Computed values

We ran r2SCAN-D4/SMD//B3LYP-D4 on the SiH(CH3)2-OSiH3 cluster (model of a silylated oxide or low-k film) undergoing Si-O bond scission by water with H3PO4 assistance in aqueous solution (3 additional explicit water molecules, 1 M etchant, associative mechanism) (remark: this method missed its lab check) and found that its Gibbs energy of the reactant complex relative to the separated reactants (25 °C) is 19.8 kJ/mol, its Gibbs energy of the first transition state relative to the separated reactants (Si-O forms and 2 H transfers, 25 °C) is 92.5 kJ/mol, its Gibbs energy of the intermediate relative to the separated reactants (adduct, 25 °C) is 91.7 kJ/mol and its Gibbs energy of the product complex relative to the separated reactants (25 °C) is 29.5 kJ/mol.
We ran DLPNO-CCSD(T)/CBS//B3LYP-D4 plus ωB97M-V/SMD solvation on the aqueous cleavage of the Si-N bond of SiF3-NHSiH3 (a cluster model of silicon nitride) by HF (1 further explicit water, etchant at 1 mol/L, associative path) (remark: this method missed its lab check) and found that its Gibbs energy of the reactant complex relative to the separated reactants (25 °C) is 27.1 kJ/mol, its Gibbs energy of the first transition state relative to the separated reactants (Si-F forms and H transfer, 25 °C) is 40.5 kJ/mol, its Gibbs energy of the first intermediate relative to the separated reactants (adduct, 25 °C) is 34.1 kJ/mol, its Gibbs energy of the second transition state relative to the separated reactants (H transfer, 25 °C) is 56.3 kJ/mol, its Gibbs energy of the second intermediate relative to the separated reactants (adduct, 25 °C) is -27.1 kJ/mol and its Gibbs energy of the third transition state relative to the separated reactants (Si-O forms, 25 °C) is -16.5 kJ/mol.
We ran r2SCAN-D4/SMD//B3LYP-D4 on the oxidation of the Si–Si bond in the silicon cluster model Si(SiH3)F2-SiH3 by HO2⁻ in aqueous solution (1 explicit waters beyond the reactants, c(etchant) = 1 mol/L, multistep oxidation) (remark: this method missed its lab check; with so few waters the separated reactants lie too high, so the etchant seems too reactive) and found that its Gibbs energy of the reactant complex relative to the separated reactants (25 °C) is 18.6 kJ/mol, its Gibbs energy of the first intermediate relative to the separated reactants (adduct, 25 °C) is 8.4 kJ/mol, its Gibbs energy of the second transition state relative to the separated reactants (Si-O forms and Si-O breaks, 25 °C) is 12.8 kJ/mol, its Gibbs energy of the second intermediate relative to the separated reactants (with the bond whole, 25 °C) is -5.5 kJ/mol, its Gibbs energy of the third transition state relative to the separated reactants (Si-O forms and Si-O breaks, 25 °C) is 0.3 kJ/mol and its Gibbs energy of the third intermediate relative to the separated reactants (adduct, 25 °C) is -62.0 kJ/mol.
When the aqueous cleavage of the Zr-O bond of Zr(OH)3-OZr(OH)3 (a cluster model of ZrO2) by water (6 further explicit waters, in pure water, hydrolysis) is calculated with ωB97M-V/SMD//B3LYP-D4 (remark: this method missed its lab check; includes the metal's uptake of water; the metal may hold too few waters; forms with a further bridge, which can be much lower, were left out), the Gibbs energy of the reactant complex relative to the separated reactants (25 °C) is -101.1 kJ/mol, the Gibbs energy of the transition state relative to the separated reactants (Zr-O breaks, 25 °C) is -54.9 kJ/mol and the Gibbs energy of the product complex relative to the separated reactants (25 °C) is -73.6 kJ/mol.
We ran r2SCAN-D4/SMD//B3LYP-D4 on the wet-etch step in which aqueous HF cleaves the Si-Si bond of the Si(OH)3-Si(SiH3)(GeH3)2 cluster representing SiGe (3 additional explicit water molecules, 1 M etchant, associative mechanism) (remark: this method missed its lab check) and found that its Gibbs energy of the reactant complex relative to the separated reactants (25 °C) is 7.1 kJ/mol, its Gibbs energy of the first transition state relative to the separated reactants (Si-F forms and H transfer, 25 °C) is 49.2 kJ/mol, its Gibbs energy of the first intermediate relative to the separated reactants (adduct, 25 °C) is 30.8 kJ/mol, its Gibbs energy of the second transition state relative to the separated reactants (Si-Si breaks, 25 °C) is 50.1 kJ/mol, its Gibbs energy of the second intermediate relative to the separated reactants (with the bond broken and a new group on the center, 25 °C) is 28.0 kJ/mol and its Gibbs energy of the product complex relative to the separated reactants (25 °C) is -92.8 kJ/mol.
We ran LC-ωPBE-D3(BJ)/SMD//B3LYP-D4 on the bond-cleaving attack of F⁻ in water on the Zr–N bond of ZrF3-NH2 (a model cluster for an oxidized Zr nitride surface) (3 extra explicit H2O, [etchant] = 1 M, incoming ligand coordinates to the metal first) (remark: this method missed its lab check; includes the metal's uptake of water; the metal may hold too few waters) and found that its Gibbs energy of the reactant complex relative to the separated reactants (25 °C) is -127.5 kJ/mol, its Gibbs energy of the first transition state relative to the separated reactants (Zr-F forms, 25 °C) is -98.2 kJ/mol, its Gibbs energy of the intermediate relative to the separated reactants (with the bond whole and a new group other than water on the metal, 25 °C) is -167.2 kJ/mol, its Gibbs energy of the second transition state relative to the separated reactants (Zr-N breaks, 25 °C) is -113.4 kJ/mol and its Gibbs energy of the product complex relative to the separated reactants (25 °C) is -160.1 kJ/mol.
When the bond-cleaving attack of F⁻ in water on the Ti–N bond of Ti(OH)3-NHTi(OH)3 (a model cluster for an oxidized Ti nitride surface) (3 extra explicit H2O, [etchant] = 1 M, incoming ligand coordinates to the metal first) is calculated with ωB97M-V/C-PCM//B3LYP-D4 (remark: this method missed its lab check; includes the metal's uptake of water; the metal may hold too few waters; forms with a further bridge, which can be much lower, were left out), the Gibbs energy of the reactant complex relative to the separated reactants (25 °C) is -42.8 kJ/mol, the Gibbs energy of the intermediate relative to the separated reactants (with the bond whole and a new group other than water on the metal, 25 °C) is -65.8 kJ/mol and the Gibbs energy of the product complex relative to the separated reactants (25 °C) is -121.0 kJ/mol.
We ran ωB97M-V/C-PCM//B3LYP-D4 on the aqueous cleavage of the Mo-N bond of MoO2(OH)-NHMoO2OH (a cluster model of the oxidised surface of a nitride of Mo) by HF with H3O⁺ (3 further explicit waters, etchant at 1 mol/L, its parts already together, a path on which the metal first binds the new group) (remark: this method missed its lab check; includes the metal's uptake of water; the metal may hold too few waters; forms with a further bridge, which can be much lower, were left out) and found that its Gibbs energy of the reactant complex relative to the separated reactants (25 °C) is -43.7 kJ/mol, its Gibbs energy of the first transition state relative to the separated reactants (Mo-F forms and H transfer, 25 °C) is -3.1 kJ/mol, its Gibbs energy of the intermediate relative to the separated reactants (with the bond whole and a new group other than water on the metal, 25 °C) is -85.2 kJ/mol, its Gibbs energy of the second transition state relative to the separated reactants (Mo-N breaks, 25 °C) is -48.2 kJ/mol and its Gibbs energy of the product complex relative to the separated reactants (25 °C) is -144.8 kJ/mol.
We ran ωB97M-V/C-PCM//B3LYP-D4 on Sc–N bond cleavage in ScF2(H2O)-NHSc(OH)2(H2O) (a cluster model of ScN) by F⁻ in aqueous solution (3 extra explicit H2O, [etchant] = 1 M, incoming ligand coordinates to the metal first) (remark: this method missed its lab check; includes the metal's uptake of water; the metal may hold too few waters; forms with a further bridge, which can be much lower, were left out) and found that its Gibbs energy of the reactant complex relative to the separated reactants (25 °C) is -105.8 kJ/mol, its Gibbs energy of the first transition state relative to the separated reactants (Sc-F forms, 25 °C) is -70.2 kJ/mol, its Gibbs energy of the intermediate relative to the separated reactants (with the bond whole and a new group other than water on the metal, 25 °C) is -131.3 kJ/mol, its Gibbs energy of the second transition state relative to the separated reactants (Sc-N breaks and H transfer, 25 °C) is -79.5 kJ/mol and its Gibbs energy of the product complex relative to the separated reactants (25 °C) is -199.8 kJ/mol.
We ran PBE0-D3(BJ)/SMD//B3LYP-D4 on the reaction of H3PO4 with Si(OH)2F–OSi(OH)3 (model compound for SiO2) that cleaves the Si–O linkage in aqueous solution (1 additional explicit water molecule(s), etchant 1 mol/L, associative pathway) (remark: this method missed its lab check) and found that its Gibbs energy of the reactant complex relative to the separated reactants (25 °C) is -6.3 kJ/mol, its Gibbs energy of the first intermediate relative to the separated reactants (adduct, 25 °C) is 17.5 kJ/mol, its Gibbs energy of the second transition state relative to the separated reactants (H transfer, 25 °C) is 46.6 kJ/mol, its Gibbs energy of the second intermediate relative to the separated reactants (adduct, 25 °C) is 48.3 kJ/mol, its Gibbs energy of the third transition state relative to the separated reactants (Si-O breaks, 25 °C) is 52.2 kJ/mol and its Gibbs energy of the product complex relative to the separated reactants (25 °C) is 13.7 kJ/mol.
When H3O⁺-mediated Si–O bond hydrolysis in Si(CH3)(OH)2–OSiH3 (low-k SiCOH cluster model) in aqueous solution (2 additional explicit water molecules, 1 M etchant, associative mechanism) is calculated with ωB97M-V/C-PCM//B3LYP-D4 (remark: this method missed its lab check; probably too high, as the hydronium must stay beside the bond), the Gibbs energy of the reactant complex relative to the separated reactants (25 °C) is 19.5 kJ/mol, the Gibbs energy of the first transition state relative to the separated reactants (Si-O forms and H transfer, 25 °C) is 71.2 kJ/mol, the Gibbs energy of the intermediate relative to the separated reactants (adduct, 25 °C) is 66.9 kJ/mol, the Gibbs energy of the second transition state relative to the separated reactants (Si-O breaks and H transfer, 25 °C) is 81.1 kJ/mol and the Gibbs energy of the product complex relative to the separated reactants (25 °C) is 44.9 kJ/mol.
When the aqueous cleavage of the Si-O bond of Si(NH2)2(OH)-OSiH3 (a cluster model of silicon oxynitride) by water (helped by NH3) (3 further explicit waters, etchant at 1 mol/L, associative path) is calculated with PBE0-D3(BJ)/SMD//B3LYP-D4 (remark: this method missed its lab check), the Gibbs energy of the reactant complex relative to the separated reactants (25 °C) is 14.8 kJ/mol, the Gibbs energy of the first transition state relative to the separated reactants (Si-O forms and H transfer, 25 °C) is 50.1 kJ/mol, the Gibbs energy of the first intermediate relative to the separated reactants (adduct, 25 °C) is 8.8 kJ/mol, the Gibbs energy of the second transition state relative to the separated reactants (H transfer, 25 °C) is 20.3 kJ/mol, the Gibbs energy of the second intermediate relative to the separated reactants (adduct, 25 °C) is -16.4 kJ/mol and the Gibbs energy of the third transition state relative to the separated reactants (2 H transfers, 25 °C) is 22.8 kJ/mol.
We ran LC-ωPBE-D3(BJ)/SMD//B3LYP-D4 on the aqueous cleavage of the Si-Sn bond of SiH2(OH)-SnH3 (a cluster model of SiGeSn) by F⁻ (3 further explicit waters, etchant at 1 mol/L, associative path) (remark: this method missed its lab check) and found that its Gibbs energy of the reactant complex relative to the separated reactants (25 °C) is 24.9 kJ/mol, its Gibbs energy of the first intermediate relative to the separated reactants (adduct, 25 °C) is 36.4 kJ/mol, its Gibbs energy of the second intermediate relative to the separated reactants (with the bond broken and a new group on the center, 25 °C) is 16.5 kJ/mol, its Gibbs energy of the third transition state relative to the separated reactants (H transfer, 25 °C) is 35.0 kJ/mol and its Gibbs energy of the product complex relative to the separated reactants (25 °C) is -37.3 kJ/mol.
When the wet-etch step in which HF and H3O⁺ in water jointly break the Si-Ge bond of the SiGe cluster model Si(GeH3)2(OH)-GeH3 (with 3 extra water molecules treated explicitly, 1 mol L⁻¹ preassembled etchant, via an associative pathway) is calculated with ωB97M-V/C-PCM//B3LYP-D4 (remark: this method missed its lab check), the Gibbs energy of the reactant complex relative to the separated reactants (25 °C) is 31.9 kJ/mol, the Gibbs energy of the first transition state relative to the separated reactants (Si-F forms and H transfer, 25 °C) is 52.4 kJ/mol, the Gibbs energy of the first intermediate relative to the separated reactants (adduct, 25 °C) is 56.9 kJ/mol, the Gibbs energy of the second transition state relative to the separated reactants (Si-Ge breaks and H transfer, 25 °C) is 127.7 kJ/mol, the Gibbs energy of the second intermediate relative to the separated reactants (with the bond broken and a new group on the center, 25 °C) is 105.4 kJ/mol and the Gibbs energy of the product complex relative to the separated reactants (25 °C) is -61.3 kJ/mol.
We ran r2SCAN-D4/SMD//B3LYP-D4 on Ge–O bond cleavage in GeH(SiH3)2-OH (a cluster model of SiGe) by F⁻ in aqueous solution (3 additional explicit water molecules, 1 M etchant, associative mechanism) (remark: this method missed its lab check) and found that its Gibbs energy of the reactant complex relative to the separated reactants (25 °C) is 20.3 kJ/mol, its Gibbs energy of the intermediate relative to the separated reactants (adduct, 25 °C) is 41.5 kJ/mol and its Gibbs energy of the product complex relative to the separated reactants (25 °C) is 82.6 kJ/mol.
When the aqueous cleavage of the Si-Si bond of Si(SiH3)(OH)2-SiH3 (a cluster model of silicon) by OH⁻ (2 further explicit waters, etchant at 1 mol/L, associative path) is calculated with ωB97M-V/SMD//B3LYP-D4 (remark: this method missed its lab check), the Gibbs energy of the reactant complex relative to the separated reactants (25 °C) is -24.0 kJ/mol, the Gibbs energy of the first transition state relative to the separated reactants (Si-O forms, 25 °C) is 20.1 kJ/mol, the Gibbs energy of the first intermediate relative to the separated reactants (adduct, 25 °C) is -0.9 kJ/mol, the Gibbs energy of the second transition state relative to the separated reactants (Si-Si breaks, 25 °C) is 1.7 kJ/mol, the Gibbs energy of the second intermediate relative to the separated reactants (with the bond broken and a new group on the center, 25 °C) is -32.1 kJ/mol and the Gibbs energy of the third transition state relative to the separated reactants (H transfer, 25 °C) is -29.2 kJ/mol.
We ran LC-ωPBE-D3(BJ)/SMD//B3LYP-D4 on the Si(OH)3-Ge(SiH3)3 + H2O2 reaction in water (Si–Ge bond oxidation, cluster model of SiGe) (reactants plus 3 explicit H2O, etchant conc. 1 M, multistep oxidative route) (remark: this method missed its lab check) and found that its Gibbs energy of the reactant complex relative to the separated reactants (25 °C) is 22.1 kJ/mol, its Gibbs energy of the intermediate relative to the separated reactants (adduct, 25 °C) is 79.2 kJ/mol, its Gibbs energy of the second transition state relative to the separated reactants (Ge-O forms, Si-Ge breaks, O-O breaks and 2 H transfers, 25 °C) is 105.0 kJ/mol and its Gibbs energy of the product complex relative to the separated reactants (25 °C) is -425.7 kJ/mol.
We ran LC-ωPBE-D3(BJ)/SMD//B3LYP-D4 on the aqueous oxidation of the Ge-Ge bond of Ge(OH)2-Ge on an edge of a ten-atom cage cut from germanium and capped with H, as on a (100) face (a cluster model of germanium) by HO2⁻ (reactants plus 3 explicit H2O, etchant conc. 1 M, multistep oxidative route) (remark: this method missed its lab check) and found that its Gibbs energy of the reactant complex relative to the separated reactants (25 °C) is 4.8 kJ/mol, its Gibbs energy of the first transition state relative to the separated reactants (Ge-O forms, 25 °C) is 38.7 kJ/mol, its Gibbs energy of the intermediate relative to the separated reactants (adduct, 25 °C) is 20.0 kJ/mol, its Gibbs energy of the second transition state relative to the separated reactants (Ge-O forms, Ge-Ge breaks, O-O breaks and H transfer, 25 °C) is 94.0 kJ/mol and its Gibbs energy of the product complex relative to the separated reactants (25 °C) is -354.6 kJ/mol.
When the aqueous cleavage of the Ge-O bond of Ge(OGeH3)(OH)2-OGeH3 (a cluster model of GeO2) by OH⁻ (3 further explicit waters, etchant at 1 mol/L, associative path) is calculated with r2SCAN-D4/SMD//B3LYP-D4 (remark: this method missed its lab check), the Gibbs energy of the reactant complex relative to the separated reactants (25 °C) is -12.0 kJ/mol, the Gibbs energy of the first transition state relative to the separated reactants (Ge-O forms and H transfer, 25 °C) is 20.3 kJ/mol, the Gibbs energy of the intermediate relative to the separated reactants (adduct, 25 °C) is -14.9 kJ/mol, the Gibbs energy of the second transition state relative to the separated reactants (Ge-O breaks, 25 °C) is 17.4 kJ/mol and the Gibbs energy of the product complex relative to the separated reactants (25 °C) is -6.0 kJ/mol.
When Hf–N bond cleavage in HfF3-NH2 (a cluster model of an oxidized hafnium nitride surface) by HF2⁻ in aqueous solution (3 extra explicit H2O, [etchant] = 1 M, incoming ligand coordinates to the metal first) is calculated with r2SCAN-D4/SMD//B3LYP-D4 (remark: this method missed its lab check; includes the metal's uptake of water; the metal may hold too few waters), the Gibbs energy of the reactant complex relative to the separated reactants (25 °C) is -155.3 kJ/mol, the Gibbs energy of the first transition state relative to the separated reactants (Hf-F forms and H transfer, 25 °C) is -130.6 kJ/mol, the Gibbs energy of the first intermediate relative to the separated reactants (with the bond whole and a new group other than water on the metal, 25 °C) is -190.0 kJ/mol, the Gibbs energy of the second transition state relative to the separated reactants (Hf-F forms, 25 °C) is -163.6 kJ/mol, the Gibbs energy of the second intermediate relative to the separated reactants (with the bond whole and a new group other than water on the metal, 25 °C) is -222.8 kJ/mol and the Gibbs energy of the third transition state relative to the separated reactants (Hf-N breaks, 25 °C) is -178.2 kJ/mol.
When hydrolytic cleavage of the silicon–nitrogen bond of the SiCN model compound Si(CH3)3-NHSiH3 facilitated by aqueous NH3 (3 additional explicit water molecules, 1 M etchant, associative mechanism) is calculated with PBE0-D3(BJ)/SMD//B3LYP-D4 (remark: this method missed its lab check), the Gibbs energy of the reactant complex relative to the separated reactants (25 °C) is 25.2 kJ/mol, the Gibbs energy of the first transition state relative to the separated reactants (Si-O forms, 25 °C) is 114.7 kJ/mol, the Gibbs energy of the intermediate relative to the separated reactants (adduct, 25 °C) is 108.7 kJ/mol and the Gibbs energy of the product complex relative to the separated reactants (25 °C) is -9.8 kJ/mol.
We ran r2SCAN-D4/SMD//B3LYP-D4 on oxidation in aqueous solution of the Si-Si bond in SiH-Si at a corner atom of a ten-silicon-atom cage capped with H, mimicking a (111) face, by ClO⁻ ions (reactants plus 3 explicit H2O, etchant conc. 1 M, multistep oxidative route) (remark: this method missed its lab check) and found that its Gibbs energy of the reactant complex relative to the separated reactants (25 °C) is 28.3 kJ/mol, its Gibbs energy of the first transition state relative to the separated reactants (Si-O forms, 25 °C) is 43.1 kJ/mol, its Gibbs energy of the intermediate relative to the separated reactants (with the bond whole, 25 °C) is 33.9 kJ/mol, its Gibbs energy of the second transition state relative to the separated reactants (Si-O forms, Si-Si breaks and O-Cl breaks, 25 °C) is 26.6 kJ/mol and its Gibbs energy of the product complex relative to the separated reactants (25 °C) is -399.0 kJ/mol.
We ran DLPNO-CCSD(T)/CBS//B3LYP-D4 plus ωB97M-V/SMD solvation on the Si–N bond-breaking reaction between OH⁻ and SiF2-NH in the Si3N4 model ring SiF2NH(SiH2NH) under aqueous conditions (3 additional explicit water molecules, 1 M etchant, associative mechanism) (remark: this method missed its lab check) and found that its Gibbs energy of the reactant complex relative to the separated reactants (25 °C) is 38.3 kJ/mol, its Gibbs energy of the first transition state relative to the separated reactants (Si-O forms and H transfer, 25 °C) is 39.3 kJ/mol, its Gibbs energy of the intermediate relative to the separated reactants (adduct, 25 °C) is -52.6 kJ/mol, its Gibbs energy of the second transition state relative to the separated reactants (Si-N breaks and 2 H transfers, 25 °C) is -43.9 kJ/mol and its Gibbs energy of the product complex relative to the separated reactants (25 °C) is -154.1 kJ/mol.
We ran ωB97M-V/C-PCM//B3LYP-D4 on Ge-O bond breaking by HF2⁻(aq) in SiGe modeled as a Ge(SiH3)3-OH cluster (3 additional explicit water molecules, 1 M etchant, associative mechanism) (remark: this method missed its lab check) and found that its Gibbs energy of the reactant complex relative to the separated reactants (25 °C) is 21.7 kJ/mol, its Gibbs energy of the first transition state relative to the separated reactants (Ge-F forms and 2 H transfers, 25 °C) is 52.9 kJ/mol, its Gibbs energy of the intermediate relative to the separated reactants (adduct, 25 °C) is 21.8 kJ/mol and its Gibbs energy of the product complex relative to the separated reactants (25 °C) is 4.6 kJ/mol.
When Ge–Si bond scission in GeH3-SiH3, a molecular model of SiGe, via acidic hydrolysis with H3O⁺ in water (direct reaction in 1 M etchant without forming an adduct, 3 extra explicit solvent waters) is calculated with ωB97M-V/C-PCM//B3LYP-D4 (remark: this method missed its lab check), the Gibbs energy of the reactant complex relative to the separated reactants (25 °C) is 48.0 kJ/mol, the Gibbs energy of the transition state relative to the separated reactants (Ge-O forms, Ge-Si breaks and 2 H transfers, 25 °C) is 208.0 kJ/mol and the Gibbs energy of the product complex relative to the separated reactants (25 °C) is 33.0 kJ/mol.
When the bond-cleaving attack of F⁻ in water on the Hf–N bond of HfF3-NH2 (a model cluster for an oxidized Hf nitride surface) (3 extra explicit H2O, [etchant] = 1 M, incoming ligand coordinates to the metal first) is calculated with ωB97M-V/C-PCM//B3LYP-D4 (remark: this method missed its lab check; includes the metal's uptake of water; the metal may hold too few waters), the Gibbs energy of the reactant complex relative to the separated reactants (25 °C) is -192.4 kJ/mol, the Gibbs energy of the first transition state relative to the separated reactants (Hf-F forms, 25 °C) is -158.2 kJ/mol, the Gibbs energy of the intermediate relative to the separated reactants (with the bond whole and a new group other than water on the metal, 25 °C) is -231.5 kJ/mol, the Gibbs energy of the second transition state relative to the separated reactants (Hf-N breaks, 25 °C) is -181.4 kJ/mol and the Gibbs energy of the product complex relative to the separated reactants (25 °C) is -229.0 kJ/mol.
We ran ωB97M-V/C-PCM//B3LYP-D4 on the reaction of HF with Ge(OH)3–OGe(OH)3 (model compound for GeO2) that cleaves the Ge–O linkage in aqueous solution (no further explicit solvent waters, etchant at 1 M, associative pathway) (remark: this method missed its lab check) and found that its Gibbs energy of the reactant complex relative to the separated reactants (25 °C) is 2.2 kJ/mol, its Gibbs energy of the first transition state relative to the separated reactants (Ge-F forms and H transfer, 25 °C) is 60.2 kJ/mol, its Gibbs energy of the intermediate relative to the separated reactants (adduct, 25 °C) is -9.9 kJ/mol, its Gibbs energy of the second transition state relative to the separated reactants (Ge-O breaks and H transfer, 25 °C) is 64.1 kJ/mol and its Gibbs energy of the product complex relative to the separated reactants (25 °C) is 5.8 kJ/mol.
When the aqueous oxidation of the Ge-Ge bond of GeH3-GeH3 (a cluster model of germanium) by H2O2 with NH3 (one-step oxidation by 1 molar preassociated etchant with 3 added explicit waters) is calculated with r2SCAN-D4/SMD//B3LYP-D4 (remark: this method missed its lab check), the Gibbs energy of the reactant complex relative to the separated reactants (25 °C) is 26.8 kJ/mol, the Gibbs energy of the transition state relative to the separated reactants (2 Ge-O bonds form, Ge-Ge breaks and O-O breaks, 25 °C) is 103.9 kJ/mol and the Gibbs energy of the product complex relative to the separated reactants (25 °C) is -313.0 kJ/mol.
We ran ωB97M-V/SMD//B3LYP-D4 on the aqueous cleavage of the Si-H bond of Si-H on the dimer of a nine-atom cage cut from Si(100) and capped with H (a cluster model of silicon) by water (helped by NH3) (3 further explicit waters, etchant at 1 mol/L, associative path) (remark: this method missed its lab check) and found that its Gibbs energy of the reactant complex relative to the separated reactants (25 °C) is 29.5 kJ/mol, its Gibbs energy of the first transition state relative to the separated reactants (Si-O forms and H transfer, 25 °C) is 78.0 kJ/mol, its Gibbs energy of the intermediate relative to the separated reactants (adduct, 25 °C) is 65.2 kJ/mol, its Gibbs energy of the second transition state relative to the separated reactants (Si-H breaks and 2 H transfers, 25 °C) is 108.4 kJ/mol and its Gibbs energy of the product complex relative to the separated reactants (25 °C) is -21.4 kJ/mol.
We ran ωB97M-V/SMD//B3LYP-D4 on Ga–N bond scission in GaCl2(H2O)-NHGa(OH)2(H2O), a molecular model of GaN, via acidic hydrolysis with H3O⁺ in water (3 extra explicit H2O, [etchant] = 1 M, hydrolysis pathway) (remark: this method missed its lab check; includes the metal's uptake of water; the metal may hold too few waters; forms with a further bridge, which can be much lower, were left out) and found that its Gibbs energy of the reactant complex relative to the separated reactants (25 °C) is -13.3 kJ/mol, its Gibbs energy of the transition state relative to the separated reactants (Ga-N breaks, 25 °C) is 57.9 kJ/mol and its Gibbs energy of the product complex relative to the separated reactants (25 °C) is -40.8 kJ/mol.
When the reaction of H3PO4 with GeH2(OH)–SeGeH3 (model compound for GeSe) that cleaves the Ge–Se linkage in aqueous solution (direct reaction in 1 M etchant without forming an adduct, 3 extra explicit solvent waters) is calculated with ωB97M-V/SMD//B3LYP-D4 (remark: this method missed its lab check), the Gibbs energy of the reactant complex relative to the separated reactants (25 °C) is 18.5 kJ/mol and the Gibbs energy of the product complex relative to the separated reactants (25 °C) is 39.8 kJ/mol.
We ran LC-ωPBE-D3(BJ)/SMD//B3LYP-D4 on Ge-Si bond breaking by HF2⁻(aq) in SiGe modeled as a GeH2(SiH3)-SiH3 cluster (direct reaction in 1 M etchant without forming an adduct, 2 extra explicit solvent waters) (remark: this method missed its lab check) and found that its Gibbs energy of the reactant complex relative to the separated reactants (25 °C) is 27.0 kJ/mol, its Gibbs energy of the transition state relative to the separated reactants (Ge-F forms, Ge-Si breaks and H transfer, 25 °C) is 168.5 kJ/mol and its Gibbs energy of the product complex relative to the separated reactants (25 °C) is 24.7 kJ/mol.